Calculated properties

[r²SCAN+rVV10] orthorhombic Th2(CN2)N2 (Fmmm): density = 8.12 g/cm³, energy above competing phases = -162 meV/atom, cohesive energy = 7.09 eV/atom
[DFT-r2SCAN] cubic rubidium hexafluoroniobate(V) (Fm-3m): density = 2.31 g/cm³, energy above competing phases = 17 meV/atom, cohesive energy = 4.94 eV/atom
[DFT-r2SCAN] hexagonal BaRh3Pb2 (P6mm): density = 10.68 g/cm³, energy above competing phases = 38 meV/atom, cohesive energy = 4.31 eV/atom, states at Fermi level = 0.44 per eV per atom
[DFT-PBE] NbNi4Ga3 (Im-3m): density = 8.50 g/cm³, energy above competing phases = 123 meV/atom, cohesive energy = 4.49 eV/atom, states at Fermi level = 0.79 per eV per atom
[DFT-r2SCAN] cubic TaRuSb (F-43m): density = 11.51 g/cm³, cohesive energy = 6.06 eV/atom
[DFT-r2SCAN] orthorhombic ScTiPt (Pnma): density = 8.58 g/cm³, energy above competing phases = -25 meV/atom, cohesive energy = 5.77 eV/atom, states at Fermi level = 0.62 per eV per atom
[DFT-PBE] orthorhombic La3RuC4 (Immm): density = 7.20 g/cm³, energy above competing phases = 120 meV/atom, cohesive energy = 6.46 eV/atom, states at Fermi level = 0.45 per eV per atom
[r²SCAN+rVV10] rhombohedral sodium lanthanum disulfide (R3m): density = 3.59 g/cm³, energy above competing phases = 70 meV/atom, cohesive energy = 4.94 eV/atom